Simulation summary

When a Si atom (bonded to 3 C and Cl) of gaseous chlorotrimethylsilane (SiMe3Cl) (isolated molecule) is calculated with r²SCAN+rVV10, the Si–C bond length is 1.86 angstrom and the Si–Cl bond length is 2.08 angstrom.
We ran r²SCAN+rVV10 on a Si atom (in C3H9Si; bonded to 3 C, and to Si of the surface) of the adsorbed product of the step Si-H* + SiMe3(NMe2) → Si-SiMe3* + HNMe2 on (2×1)-reconstructed Si₀.₅Ge₀.₅(100) with each dimer atom capped by a single H (coverage 0.82 per nm²) (remark: one random arrangement of the alloy; the product may have lower forms) and found that its Si–C bond length is 1.87 angstrom, its adsorbate–surface Si–Si bond length is 2.36 angstrom and its height relative to the topmost heavy atom of the surface before adsorption is 2.2 angstrom.
We ran r²SCAN+rVV10 on a Si atom (in C3H9Si; bonded to 3 C, and to O of the surface) of reacted SiMe3Cl (split into C3H9Si (on O) and Cl (on Ru)) on (2×2)-O_hcp/Ru(0001) at θ_O = 0.25 (coverage 0.99 per nm²) (remark: other products may be lower) and found that its Si–C bond length is 1.86 angstrom, its Si–O bond length to the surface is 1.69 angstrom and its height relative to the topmost heavy atom of the surface before adsorption is 2.0 angstrom.
When a Si atom (in C3H7Cl2Si; bonded to C and 2 Cl, and to Si of the surface) of the adsorbed product of the step Si-H* + Si(nPr)Cl3 → Si-Si(nPr)Cl2* + HCl on H–Si(100)(2×1) with one Si–H bond per dimer atom (coverage 0.85 per nm²) is calculated with r²SCAN+rVV10 (remark: the product may have lower forms), the Si–C bond length is 1.86 angstrom, the Si-Cl bond length (min) is 2.07 angstrom, the longest Si–Cl bond length is 2.08 angstrom, the adsorbate–surface Si–Si bond length is 2.34 angstrom and the height relative to the topmost heavy atom of the surface before adsorption is 2.3 angstrom.
When a complex of a silicon antisite on the carbon site and vanadium incorporated on the silicon sublattice in 4H-carborundum (4H polytype, charge +2, Cs symmetry) is calculated with r²SCAN, the smallest bond length r(Si–C) at the defect centre is 1.766 angstrom and the total spin magnetic moment is 1 μ_B.
When a Si atom (bonded to C and 3 Cl) of intact adsorbed Si(nPr)Cl3 on pristine Mo(110) (coverage 0.89 per nm²) is calculated with r²SCAN+rVV10 (remark: at best metastable, as a reacted form is lower), the Si–C bond length is 1.84 angstrom, the Si-Cl bond length (min) is 2.04 angstrom, the longest Si–Cl bond length is 2.08 angstrom and the height relative to the topmost heavy atom of the surface before adsorption is 3.7 angstrom.
We ran r²SCAN+rVV10 on a Si atom (in C3H9Si; bonded to 3 C, and to O of the surface) of the adsorbed product of the step SiMe3(NMe2) → SiMe3* + NMe2* on clean α-Al₂O₃(0001) slab (coverage 0.73 per nm²) (remark: the product may have lower forms) and found that its Si–C bond length is 1.86 angstrom, its Si–O bond length to the surface is 1.77 angstrom and its height relative to the topmost heavy atom of the surface before adsorption is 1.8 angstrom.
We ran r²SCAN+rVV10 on a Si atom (in C3H9Si; bonded to 3 C, and to N of the surface) of the adsorbed product of the step N-H* + SiMe3(NMe2) → N-SiMe3* + HNMe2 on (101)-oriented α-cristobalite SiO₂ with 4.9 × 10¹⁴ surface NH₂ groups/cm² (coverage 0.61 per nm²) (remark: one of several forms of this termination; the surface is metastable, as it has a lower form; the product may have lower forms) and found that its Si–C bond length is 1.87 angstrom, its Si–N bond length to the surface is 1.74 angstrom and its height relative to the topmost heavy atom of the surface before adsorption is 1.5 angstrom.
When a Si atom (in C3H9Si; bonded to 3 C, and to Ir of the surface) of the adsorbed product of the step SiHMe3 → SiMe3* + H* on bare Ir(111) (coverage 0.98 per nm²) is calculated with r²SCAN+rVV10 (remark: the product may have lower forms), the Si–C bond length is 1.88 angstrom, the Si–Ir bond length to the surface is 2.42 angstrom and the height relative to the topmost heavy atom of the surface before adsorption is 2.5 angstrom.
When a Si atom (in C4H12NSi; bonded to 2 C and N, and to N of the surface) of reacted SiMe3(NMe2) (split into C4H12NSi (on Al and N) and CH3 (on Al)) on bare AlN (101̄0) substrate (coverage 1.08 per nm²) is calculated with r²SCAN+rVV10 (remark: other products may be lower), the Si–C bond length is 1.87 angstrom, the Si–N bond length is 1.87 angstrom, the Si–N bond length to the surface is 1.75 angstrom and the height relative to the topmost heavy atom of the surface before adsorption is 1.8 angstrom.
We ran r²SCAN+rVV10 on a Si atom (in C3H7Cl2Si; bonded to C and 2 Cl, and to Ti of the surface) of reacted Si(nPr)Cl3 (split into C3H7Cl2Si (on Ti) and Cl (on Ti)) on bare TiN (100) substrate (coverage 0.86 per nm²) (remark: other products may be lower) and found that its Si–C bond length is 1.88 angstrom, its Si-Cl bond length (min) is 2.19 angstrom, its longest Si–Cl bond length is 2.23 angstrom, its Si–Ti bond length to the surface is 2.60 angstrom and its height relative to the topmost heavy atom of the surface before adsorption is 2.4 angstrom.